Calculated properties

crystal & space group & system & method & remark & result \\
\hline
glassy Ga$_{2}$O$_{3}$ & - & O atom (bonded to 3 Ga at 1.87 to 1.93 Å), defect-free, quenched sample 7 & r2SCAN with semicore states & such values missed their lab check; a learned potential made the glass & electric quadrupole coupling constant C_Q of the O-17 nucleus 5.11 MHz \\
rhombohedral lanthanum aluminate & No. 167 & nearest-neighbor Si$_{Al}$–v$_{La}$ pair, in its lowest form at each charge & HSE & rough, as the host's stress is far from linear; the supercell may bias an open shell's anisotropy; it may have changed its form; not checked against measurements & E$_{form}$(ε = +1%) − E$_{form}$(ε = 0), uniaxial σ ∥ [100], q = -1, E$_{F}$ = E$_{V}$, lowest-energy orientation -10 meV \\
amorphous Al$_{2}$O$_{3}$ bearing 7.2 OH groups per square nanometer & - & N atom (bonded to 2 C and Si, and to Al of the surface) of intact adsorbed SiH2(NEt2)2, coverage 0.45 per nm² & r2SCAN+rVV10 & one small patch, and a learned potential made the glass; the surface is metastable, as it has a lower form & bond distance R(N–C) 1.51 Å; bond distance R(N–Si) 1.82 Å; d(N–Al_surf) 2.10 Å; height h above the top non-H atom of the adsorbate-free slab 0.2 Å \\
gas-phase Ir(Me-amd)(CO)$_{2}$ + Cl -> Ir(CH$_{3}$NC(CH$_{2}$)NCH$_{3}$)(CO)$_{2}$ + HCl & - & Me-amd: N,N'-dimethylacetamidinate & PBE0-D3(BJ)//ωB97X-D3(BJ) & the same calculation in ωB97M-V missed its lab check on transition metals' reaction enthalpies & enthalpy of reaction at 298 K -37.7 kJ mol⁻¹ \\
carbon (C) & No. 227 & nearest-neighbor Mg$_{C}$–N$_{C}$ pair, charge -1, atom: C with 3 C at 1.48 Å and 1 Mg at 1.83 Å, 1.8 Å from the defect & PBEsol ΔSCF on r2SCAN geometries & such values missed their lab check; one k-point can split like atoms by about 0.3 eV & change in carbon 1s binding energy from its perfect-crystal value -3.82 eV \\
reaction C2H4* → 2 CH2* on Si-terminated PtSi(011) (axes b < a < c) precovered with 15.8 Si per nm² & - & 1.58 nm² cell & r2SCAN+rVV10//rev-vdW-DF2 & the same calculation in rev-vdW-DF2 missed its lab check on clean surfaces' barriers; the surface itself rearranges; the layer rearranges into a higher form than its reference, and a lower one may exist; the barrier may be too high, as the path starts above the reactants' lowest state; the search may have missed a lower arrangement of the layer & intrinsic activation energy of the surface step, from the adsorbed reactant 2.62 eV \\
pristine (10$\bar{1}$0) surface of wurtzite ZnO & - & ordered monolayer of the sulfonic acid C6H6O3S (R-SO3H → RSO3* + H*, R = phenyl, H* on a surface anion) & rev-vdW-DF2 & not checked against measurements; a small difference, which magnifies errors & differential reaction energy per molecule from 2.39 to 2.98 molecules/nm² (negative = favorable) -2.7 eV; differential reaction energy per molecule from 2.98 to 3.98 molecules/nm² (negative = favorable) -2.0 eV \\
ordered In$_{0.75}$Al$_{0.25}$As & No. 215 & point defect Re$_{Al}$, an ordered alloy & HSE & - & 0–0 transition energy for hole capture starting from charge state 0 0.54 eV; E$_{rel}$ (h⁺ capture at q = 0) 0.08 eV; photoluminescence peak energy for radiative recombination of a valence-band hole with the defect in charge state 0 0.47 eV; emission FWHM at room temperature for hole capture in charge state 0 0.15 eV \\